DFT results

Task: estimate the HSE result for Au.
Answer: density of states within about 0.2 eV of the Fermi level 0.235 states/eV per atom and mean Fermi velocity 16.32 10⁵ m/s

Task: estimate the GGA-PBEsol result for AgCuZnGeTe4 (space group I-4).
Answer: density of states within about 0.2 eV of the Fermi level 0.122 states/eV per atom, shear modulus (Hill average) 19.22 GPa, Young's modulus (Hill average) 51.39 GPa, elastic constant C11 69.22 GPa, elastic constant C12 43.13 GPa and elastic constant C13 44.78 GPa

Task: estimate the r2SCAN+rVV10 result for Ta2GaC MAX phase (space group P63/mmc) (+2.4% biaxial strain in the (0001) plane).
Answer: density of states within about 0.2 eV of the Fermi level 0.399 states/eV per atom, energy relative to the unstrained cell 15.17 meV/atom and mean in-plane stress, positive in tension 6.808 GPa

Q: What does r²SCAN give for cubic TiAl3 (+1.5% shear deformation between [110] and [001])?
A: The density of states within about 0.2 eV of the Fermi level is 0.552 states/eV per atom, the mean Fermi velocity is 5.397 10⁵ m/s, the energy relative to the unstrained cell is 0.970 meV/atom and the shear stress is 1.334 GPa.